Calculated properties

Within DFT-PBE, TiMoN2 (P-3m1, no. 164) is found to have an electronic DOS in a window of about ±0.2 eV centered on the Fermi energy of 0.264 states/eV per atom. Within DFT-r2SCAN, a neutral zirconium monovacancy (site 3 of 3) in Zr2TiN3 (P2/m, no. 10) (periodic cell with 24 atoms) is found to have a mean outward relaxation of the nearest neighbours around the defect of 0.073 Å and a max. displacement of host atoms of 0.156 Å. Within PET-OMat-S (machine-learned potential), HfZrN2 (P-6m2, no. 187) is found to have an elastic stiffness c44 of 113.5 GPa, a Poisson's ratio (Voigt–Reuss–Hill average) of 0.253, a polycrystalline P-wave velocity of 6.406 km/s, a polycrystalline shear wave velocity of 3.686 km/s and a Debye temperature derived from elastic moduli of 533.2 K. Within MACE-MPA-0 (machine-learned potential), the (11-20) facet of CdZnO2 (P3m1, no. 156) (5.2 Å thin film) is found to have a surface energy γ of 0.68 J m-2.